Q: What does DFT-PBE give for RuV₂NbO₈ in Cm, monoclinic (remark: doubtful: it includes the strain energy of another functional's geometry)?
A: The ΔEf is -2.12 eV per atom.